Calculated properties

boron nitride (space group Fmm2)
functional: revPBE
remark: doubtful: it includes the strain energy of another functional's geometry
energy of formation: -1.12 eV/atom
lab value: BN (phase not stated): formation enthalpy -254.4 kJ/mol (298 K)

ReS₄W (space group Pm), atomically thin sheet, 1 layer
functional: DFT-LDA
remark: doubtful: it includes the strain energy of another functional's geometry
energy of formation: -0.70 eV/atom

fergusonite yttrium niobate (space group C2/c)
functional: SevenNet-l3i5 (machine-learned potential)
energy of formation: -3.09 eV/atom

Bi₂GeSb₂Se₈Sn, atomically thin sheet
functional: MACE-MPA-0 (machine-learned potential)
energy of formation: -0.31 eV/atom

Pt₂Se₄Te₂Ti, atomically thin sheet
functional: PET-OMat-S (machine-learned potential)
energy of formation: -0.55 eV/atom

AlIn2GaPAs3 (space group Pm)
functional: GGA-PBE
energy of formation: -0.34 eV/atom

CdGa₄O₈Zn (space group F4̄3m)
functional: GGA-PBEsol
energy of formation: -1.80 eV/atom

AuGe₈Pt (space group C222)
functional: PET-OMat-S (machine-learned potential)
energy of formation: 0.00 eV/atom

CuAl2-type RhZr₂
functional: r²SCAN+SOC
remark: doubtful: it includes the strain energy of another functional's geometry
energy of formation: -0.59 eV/atom

Ti3InO6 (space group R3)
functional: RPBE
remark: doubtful: it includes the strain energy of another functional's geometry
energy of formation: -2.29 eV/atom

GeSi9 (space group I-4m2)
functional: GGA-PBEsol
energy of formation: 0.01 eV/atom

AlGaIn₂O₆ (space group R3)
functional: MACE-MPA-0 (machine-learned potential)
energy of formation: -2.09 eV/atom

Bi4AsTe3SeBr (space group Cm)
functional: PET-OMat-S+D3(BJ) (machine-learned potential)
energy of formation: -0.24 eV/atom

HfSi₂Ti (space group P2₁/m)
functional: r²SCAN
energy of formation: -0.81 eV/atom

SnPbSi2CGe3 (space group Pm)
functional: LAK
remark: doubtful: it includes the strain energy of another functional's geometry
energy of formation: 0.43 eV/atom

Cd₂Mg₃Te₁₀Zn₅ (space group Pm)
functional: PET-OMat-S (machine-learned potential)
energy of formation: -0.58 eV/atom

CdSeSn₂Te₂ (space group P2₁/m)
functional: GGA-PBE
energy of formation: -0.32 eV/atom

PdPtSi (space group Pm)
functional: GGA-PBEsol
energy of formation: -0.75 eV/atom

BiSSbTe₂ (space group R3m)
functional: MS2
remark: doubtful: it includes the strain energy of another functional's geometry
energy of formation: -0.18 eV/atom

Mo4S7Se (space group Cm)
functional: rev-vdW-DF2
remark: doubtful: it includes the strain energy of another functional's geometry
energy of formation: -1.04 eV/atom

AuCuSn₂ (space group Pnnm)
functional: PBE+D3
energy of formation: -0.06 eV/atom

B₃InN₂P₂ (space group P2₁/m)
functional: revTPSS
remark: doubtful: it includes the strain energy of another functional's geometry
energy of formation: 0.10 eV/atom

Ge₂Si₃ (space group C2/m)
functional: AM05
remark: doubtful: it includes the strain energy of another functional's geometry
energy of formation: 0.02 eV/atom

BrCd₂Cl₃ (space group Fmm2)
functional: PBE+D3(BJ)
energy of formation: -1.10 eV/atom